Computed values

trigonal Li2TeCl6 (space group P-31m), two-dimensional crystal, 1 layer
functional: HISS+SOC
ionization potential: 8.2 eV

Rh2Al5 (space group P63/mmc), Pt substituting for Rh (9-fold site), 1 in 8
functional: mTASK
density of states within about 0.4 eV of the Fermi level: 0.192 states/eV per atom

rhombohedral chromium(III) chloride (space group R-3), substitutional cadmium impurity at the chromium site, 1 in 8
functional: vdW-DF-cx
net spin moment of the cell: 20 μB
largest spin moment on one atom: 2.928 μB

rhombohedral La8Bi4SbTe3 (space group R-3m)
functional: r²SCAN
lattice constant a: 9.325 Å
lattice constant c: 22.79 Å

PdAl4Si (space group R-3m), (11-20) surface, 6.3 Å film
functional: PBEsol
remark: doubtful
density of states within about 0.2 eV of the Fermi level: 0.402 states/eV per atom

tetragonal Nb3Mo9Al4 (space group P-4m2), neutral molybdenum on the aluminum site (next to 10 Mo and 2 Nb), 32-atom cell
functional: WC
density of states within about 0.4 eV of the Fermi level: 0.552 states/eV per atom

TaMoSe3Te (space group Cm), sheet, 1 layer
functional: r²SCAN+D3(BJ)
mean distance to the nearest neighbour: 2.581 Å
height between the outermost atoms: 3.856 Å
lattice constant a: 3.436 Å
lattice constant b: 11.85 Å

monoclinic TlInCl6 (space group C2)
functional: HSE06+D3
volume: 29 Å³ per atom